[transition-state theory on r2SCAN+rVV10] OH-terminated amorphous Al2O3 (7.2 OH nm⁻²), (1-ethyl-1,4-cyclohexadiene)(ethylbenzene)ruthenium adsorbed, lateral cell area 1.11 nm², under 10 Pa of gas (remark: not checked against measurements; one patch of a glass that a learned potential made; the slab has a lower form): log10 of the fractional coverage of physisorbed or chemisorbed intact molecules in equilibrium with the gas at 250 °C, not counting reactions = -3.9
[transition-state theory on HSE06-D3(BJ)//r2SCAN+rVV10] OH-terminated amorphous SiO2 (4.1 OH nm⁻²), bis(2,4-dimethylpentadienyl)ruthenium adsorbed on a full inhibitor layer of bis(dimethylamino)dimethylsilane (bound by SiMe2(NMe2)2 + H* → SiC4H12N* + C2H7N; 2.1 per nm²), lateral cell area 1.45 nm², under 10 Pa of gas (remark: not checked against measurements; one patch of a glass that a learned potential made; the slab has a lower form; with estimated vibrations): log10 of the fractional coverage of physisorbed or chemisorbed intact molecules in equilibrium with the gas at 250 °C, not counting reactions = -7.0